1. Cs3 Fe1 O3 in P2_1/c, monoclinic: r2SCAN+U elastic constant (C44) 15.4 GPa, elastic constant (C55) 10.4 GPa, elastic constant (C66) 10.3 GPa, elastic constant (C15) 5.7 GPa, elastic constant (C25) 0.0 GPa, elastic constant (C35) 7.3 GPa